LAK on r²SCAN geometries run on amorphous InGaZnO_x (In/Ga/Zn molar ratio 1/4/1), O atom (bonded to 3 Ga; 2.85 Å from the defect) at an O vacancy (charge 0; the missing O was bonded to 1 In and 2 Ga; nearest metals Ga at 1.3 Å, In at 1.9 Å, Ga at 2.0 Å, Zn at 3.3 Å and Ga at 3.4 Å) (remark: such values missed their lab check; a learned potential made the glass) finished: electric quadrupole coupling constant C_Q of the O-17 nucleus = 5.51 MHz
HSE06 run on Ga7AlAs8 [F-43m, cubic], substitutional Re on the Al site, atomically ordered alloy, each species in equilibrium with its pure elemental phase (remark: a hybrid suits this metal reservoir poorly; not checked against measurements) finished: energy of defect formation with the Fermi level at the gap centre = 3.51 eV, lowest-formation-energy charge state at midgap = 0.00 e, E_form at the VBM (q = +1) = 3.21 eV, E_form at the VBM (q = 0) = 3.51 eV
r2SCAN run on amorphous In-Ga oxide (In:Ga = 1:5), O atom (bonded to 2 In and 1 Ga; 1.52 Å from the defect) at interstitial H (charge +1; as a hydroxyl; nearest metals Ga at 2.3 Å, Ga at 2.5 Å, In at 2.8 Å, Ga at 2.8 Å and In at 3.3 Å) (remark: such values missed their lab check; a learned potential made the glass; includes a lasting rearrangement of the glass) finished: electric quadrupole coupling constant C_Q of the O-17 nucleus = -3.18 MHz, quadrupolar asymmetry = 0.78
BEEF-vdW on rev-vdW-DF2 geometries run on bare RuO2(110), ordered monolayer of the thiol C4H10S (R-SH → RS* + H*, R = butyl, H* on a surface anion), 3.4 molecules per nm², 2 per cell (remark: not checked against measurements; r2SCAN+rVV10's magnetism here may be an artefact) finished: work function of the unfunctionalized surface = 5.78 eV
ωB97M-V/SMD//B3LYP-D4 run on Si–H bond of the SiGe model cluster Si(GeH3)3–H oxidized by aqueous H2O2 in the presence of HCl, 1 mol dm⁻³ preassociated etchant, 3 further water molecules treated explicitly, oxidation in one elementary step (remark: this method missed its lab check) finished: reactant-complex free energy at 25 °C, referenced to the free reactants = 25.5 kJ/mol, Gibbs free energy of the product complex relative to the separated reactants at 25 °C = -394.2 kJ/mol
LAK on r²SCAN geometries run on Ga2O3 (amorphous), O atom (bonded to 4 Ga at 1.91 to 2.14 Å), quenched, defect-free, sample ID 5 (remark: such values missed their lab check; a learned potential made the glass) finished: electric quadrupole coupling constant C_Q of the O-17 nucleus = 2.60 MHz
ωB97M-V//r²SCAN+rVV10 run on Si3N4(0001) (beta phase) with surface concentrations of 6.0 × 10¹⁴ F/cm² and 6.0 × 10¹⁴ NH/cm², ligand transfer F* + Hhfac → hfac* + HF, which hands hfac to a top Si atom (originally bonded to 3 N and 1 F), 1.50 nm^2 surface supercell (remark: not checked against measurements) finished: pre-reaction adsorption energy, negative for a bound state = -0.64 eV, reaction energy before product desorption, relative to the separated reactants = 0.28 eV, reaction energy with the surface in its lowest-energy configuration found, separated reactants to separated products = 0.47 eV
r2SCAN run on amorphous Ga-Zn oxide (Ga:Zn = 5:1), O vacancy (charge +1) (remark: not checked against measurements; a learned potential made the glass; such forms are almost never the stable ones; some sites may ionize in a larger cell; some sites aren't minima in HSE06) finished: second-moment width √M_2 of the whole EPR spectrum from In, Ga and H hyperfine couplings (mean value for 32 sites) = 96.4 mT, smallest overall electron spin resonance rms line width due to In, Ga and H hyperfine structure among 32 sites = 41.3 mT, standard deviation σ of the entire electron paramagnetic resonance spectrum due to indium, gallium and hydrogen hyperfine splittings, largest of 32 sites = 170.4 mT, 1σ spread over 32 sites in the rms width of the full EPR spectrum due to In, Ga and H hyperfine splittings = 35.4 mT
HSE06 on r²SCAN geometries run on amorphous oxide of Ga and Zn in the atomic ratio 1:1, Ga atom (bonded to 4 O; 3.64 Å from the defect) at an O vacancy holding one H (charge +1; as H on metal; the missing O was bonded to 1 Ga and 3 Zn; nearest metals Zn at 1.7 Å, Zn at 2.0 Å, Ga at 2.1 Å, Zn at 2.9 Å and Ga at 3.4 Å) (remark: such values missed their lab check; a learned potential made the glass) finished: ⁷¹Ga quadrupole coupling C_Q (eQV_zz/h) = -13.2 MHz
HSE06+D3(BJ) run on an O vacancy near the interface of amorphous HfO2 on monolayer WSe2, 6.3 Å into the amorphous HfO2 from interface 1, total charge 0, reaction: among the atoms of the O vacancy + H2, a step that breaks Hf-O, Hf-O, Hf-O and Hf-H and forms Hf-H and Hf-O (remark: one path at one site in one model; the start differs between HSE06 and r2SCAN; not checked against measurements) finished: E_IS − E(site⁰) − E(H2, gas) = -1.31 eV
r²SCAN+rVV10 run on amorphous InGaZnO4 with 6.9 OH/nm², band of the Al-C stretch of CH3 bonded to Al (mixed with the skeletal bend at Al bonded to C and three O; rock of CH3 bonded to Al; one mode per cell) at the reacting site before the step O-AlMe(OiPr)* + H2O → O-Al(OH)(OiPr)* + CH4 (earlier: AlMe2(OiPr) monomer binds at O-H and loses Me as CH4), supercell cross-section 1.2 nm² (remark: one small patch, and a learned potential made the glass) finished: mean bond length ⟨r⟩ of the stretching bonds = 1.944 Å, k_∥ (Cartesian, interatomic, along the bond) = 12.8 eV/Å², proportion of the band due to the named motion = 38 %
r2SCAN run on rutile SnO2 [P42/mnm], Re on Sn's site, net spin 0 μB at charge +3 and 1 μB at charge +2 (remark: one charge would lose its carrier to a band; such energies were too low in their lab check) finished: E_em^vert (e⁻ capture, initial q = +3) = 1.17 eV, E_opt (vertical), hole photoionization to the valence band from charge +3 = 0.61 eV
rev-vdW-DF2 run on SiO2(101) (α-cristobalite, 4.9 single silanols/nm²), band of the Mo-Cl stretch of Cl bonded to Mo (mixed with the skeletal bend at Mo bonded to three Cl and two O; one mode per cell) at the reacting site before the step O-MoOCl3* + H2S → O-MoOCl2(SH)* + HCl (earlier: MoOCl4 binds at O-H and loses Cl as HCl), supercell cross-section 1.6 nm² (remark: not checked against measurements; less sure, as it couples to atoms that were held) finished: IR intensity per cell from the dynamic dipole normal to the surface = 1.2 km/mol
r²SCAN with semicore states run on amorphous InGaZnO_x (In/Ga/Zn molar ratio 2/3/1), In atom (bonded to 5 O at 2.03 to 2.24 Å), quenched, defect-free, sample ID 4 (remark: such values missed their lab check, which had only other elements; a learned potential made the glass; the sign means little, as η is near 1) finished: quadrupole coupling constant C_Q of ¹¹⁵In = -321 MHz
PBE0-D3(BJ)/SMD//B3LYP-D4 run on the aqueous cleavage of the Ti-O bond of Ti(OH)3-OSi(OH)3 (a cluster model of a silicate of Ti) by OH⁻, 3 further explicit waters, etchant at 1 mol/L, hydrolysis (remark: this method missed its lab check; the vibrations don't confirm a saddle; includes the metal's uptake of water; the metal may hold too few waters; forms with a further bridge, which can be much lower, were left out) finished: transition-state Gibbs energy with respect to the separated reactants (Ti–O scission, 25 °C) = -17.6 kJ/mol
r²SCAN with HSE06 band edges + a polaron self-interaction correction run on Si2CN4 (silicon carbodiimide nitride) [Aea2, orthorhombic], substitutional Zn on the Si site (remark: the host's gap may be too narrow) finished: (1-/2-) level relative to the valence band maximum = 2.41 eV, (1-/2-) level's depth below the conduction band minimum = 3.36 eV
PBE0-D4//rev-vdW-DF2 run on solid Hf(iPr-amd)2Cl2, molecular crystal, space group P21/c, 8 formula units per primitive cell, hypothetical packing copied from the Zr analogue (remark: the same calculation in rev-vdW-DF2 missed its lab check on differences between like compounds) finished: static sublimation energy without vibrational contributions = 115.1 kJ/mol, heat of sublimation at 298 K (approximated as static energy − 2RT) = 110.1 kJ/mol, D4 London dispersion contribution to the sublimation energy (no vibrations) = 126.2 kJ/mol
r²SCAN+rVV10 run on single-layer GaInSSe2 with the α-In2Se3 structure, layer sequence Se–Ga–S–In–Se from the bottom, reversed form, fourfold metal above, in the cell of the polar form with fourfold metal below (remark: not checked against measurements) finished: d(Ga–Se) for 6-fold coordinated Ga = 2.53 Å, d(Ga–S) for 6-fold coordinated Ga = 2.69 Å, d(In–S) for 4-fold coordinated In = 2.39 Å, d(In–Se) for 4-fold coordinated In = 2.60 Å
binary-encounter-Bethe (BEB) theory on G0W0 levels//ωB97X-D3(BJ) run on gaseous Se(SiMe3), name: (trimethylsilyl)selenium (remark: not checked against measurements) finished: Maxwell-averaged electron ionisation rate coefficient ⟨σv⟩ at T_e = 2 eV = 6.6e-16 m³/s, Maxwell-averaged electron ionisation rate coefficient ⟨σv⟩ at T_e = 3 eV = 4.8e-15 m³/s, Maxwell-averaged electron ionisation rate coefficient ⟨σv⟩ at T_e = 5 eV = 2.9e-14 m³/s, Maxwell-averaged electron ionisation rate coefficient ⟨σv⟩ at T_e = 10 eV = 1.4e-13 m³/s
HSE06 run on ceria (CeO2) [Fm-3m], Sc on Ce's site, net spin 3 μB at charge +2 and 2 μB at charge +1 (remark: the same atoms are lower as another defect; such values missed their lab check) finished: effective vibrational energy ħΩ of the charge +2 state along the +2/+1 configuration coordinate = 30 meV, E_rel (q = +1, from the q = +2 geometry) = 1.41 eV, Huang–Rhys factor S for relaxation in charge state +1 from the geometry of charge state +2 = 40, effective vibrational energy ħΩ of the charge +1 state along the +2/+1 configuration coordinate = 32 meV, free-to-bound emission linewidth at 0 K (electron capture in charge state +2) = 0.53 eV
LC-ωPBE-D3(BJ)/SMD//B3LYP-D4 run on the aqueous oxidation of the In-As bond of In(OH)2(H2O)-AsH2 (a cluster model of InAs) by Br2, 3 further explicit waters, etchant at 1 mol/L, multistep oxidation (remark: this method missed its lab check; the change with temperature is unreliable; rough, as its top isn't a saddle; the metal has fewer neighbors than in many solids, so may react far more easily than its film; the metal may hold too few waters; ωB97M-V's barriers on metals are below measured ones) finished: decadic logarithm of the Eyring–Polanyi rate per bond in s⁻¹ at 80 °C with etchant at 1 mol dm⁻³ = 10.8
r²SCAN+rVV10//rev-vdW-DF2 run on *RuH2(PF3)2 → *RuH(PF3)2 + *H on the Al/Ru-terminated RuAl(110) facet (remark: the same calculation in rev-vdW-DF2 missed its lab check; a bond is so stretched that an adsorbate may be little more than its pieces; a ligand is bound by another atom than usual; the slab's lower magnetic state isn't used) finished: activation energy (E_a) relative to the adsorbed reactant state = 0.22 eV
HSE06 on r²SCAN geometries run on crystalline AlP (F-43m) containing 6.25 Zn_Al impurities per hundred Al sites (1.5×10²¹ cm⁻³), periodic neutral impurities, r2SCAN lattice of the undoped host, spin-orbit coupling neglected (remark: this method missed its lab check) finished: theoretical host band gap change from the same number of free holes alone (jellium countercharge, no dopant atoms) = 0.023 eV, hole optical mass in the jellium-doped pure host at equal carrier density = 0.637 mₑ, unscreened ħω_p (undoped host, same hole concentration in jellium) = 1.81 eV
PBEsol (partly with r²SCAN force constants) + T-matrix and Boltzmann transport run on AlSb (aluminum antimonide), substitutional W on the Al site, charge state +1, 2 unpaired electrons, free-carrier scattering neglected, defect concentration 1 × 10²⁰ cm⁻³ (remark: the same calculation in r2SCAN missed its lab check on dopants that give free carriers; leaves out scattering by the defect's spin or reorientation) finished: mean phonon-defect scattering rate at 0.5 THz (mass perturbation only) = 0.17 ns⁻¹, mean phonon-defect scattering rate at 1 THz (mass perturbation only) = 8.0 ns⁻¹, mean phonon-defect scattering rate at 1.5 THz (mass perturbation only) = 70 ns⁻¹, mean phonon-defect scattering rate at 2 THz (mass perturbation only) = 26 ns⁻¹, mean phonon-defect scattering rate at 3 THz (mass perturbation only) = 8.2 ns⁻¹
rev-vdW-DF2//r²SCAN+rVV10 run on YF3(010), reaction Y(HCOO)2* + F* → Y vacancy + YF(HCOO)2(g) at a top Y atom (originally bonded to 8 F), 1.66 nm² cell (remark: not checked against measurements) finished: desorption energy of the volatile etch product = 5.28 eV
optB86b-vdW on r²SCAN geometries run on VN (vanadium mononitride) [P-6m2, hexagonal], substitutional Bi on the vanadium site (remark: not checked against measurements) finished: Bi impurity formation energy, referenced to bulk Bi and bulk V = 9.45 eV
r2SCAN run on HfZrO4 (HZO) [Pc, monoclinic], substitutional Au on the Hf site, total spin moment of 0 μB in the -3 charge state and 1 μB in the -4 charge state (remark: it has rearranged away from the named sites; one charge is never the lowest (negative U); the host also self-traps holes; such values missed their lab check) finished: photoluminescence linewidth at 0 K for recombination of a valence-band hole with the defect in charge state -4 = 0.44 eV
RPBE on r²SCAN geometries run on NbSi2 (niobium disilicide) [P6222, hexagonal], vacancy-assisted La migration, on the Si sublattice, in a pair with one Si vacancy (remark: the same calculation in r2SCAN missed its lab check) finished: diffusion activation energy at constant vacancy concentration = -0.15 eV
one-shot HSE06 on r²SCAN+rVV10 orbitals and geometries run on free-standing (100) slab of polar orthorhombic (Pca21) HfO2 with 6 cation layers, polarization along c, 1×2 supercell, unpassivated, 1 Ce on Hf sites per 51 Å², in the central layers (remark: not checked against measurements; the k-mesh can miss a band edge) finished: ionisation energy on the higher-vacuum-level side = 8.45 eV, ionization energy of the surface with the lower vacuum level = 8.34 eV, electron affinity (EA) at the higher-vacuum-level face = 3.83 eV, electron affinity (EA) on the lower-vacuum-level side = 3.72 eV, theoretical E_g (counting any surface states) = 4.62 eV
RPBE on rescaled rev-vdW-DF2 geometries run on outward diffusion of S at the Nb(110) surface, 1.6 S atoms/nm², from its most stable site 2.15 to 4.3 Å deep to that up to 2.15 Å deep (remark: not checked against measurements) finished: overall ΔE‡ (no ZPE correction) = 1.58 eV
HSE06 run on wurtzite AlN [P63mc], Y on Al's site next to Zr on Al's site, charge -1, spin 1, about Cs symmetry, nucleus: Al with 4 N at 1.88 to 1.90 Å, 5.41 Å from the atom with the most spin, mean of 2 alike (remark: sensitive to the k-mesh; the isotropic part lacks core polarization) finished: ²⁷Al isotropic hyperfine coupling constant = 3.44 MHz, ²⁷Al dipolar hyperfine coupling b (A_∥ = a_iso + 2b) = 0.27 MHz
r2SCAN run on Ti-for-Ni substitution at the CSL interface of NiAl(110) and 3C-SiC(111) (Si-terminated), solute coverage 1 atom per 1.16 nm², 10:14 coincidence cell, 10.9° rotation, SiC strained 1.4% and -0.6% (remark: this method missed its lab check; an idealized interface, with no sites tried inside the SiC) finished: ΔW_sep per solute atom (Rice-Wang), solute on the NiAl fracture surface, negative for embrittlement = 1.40 eV, change in work of separation per unit area, solute on the NiAl fracture surface = 0.19 J m⁻²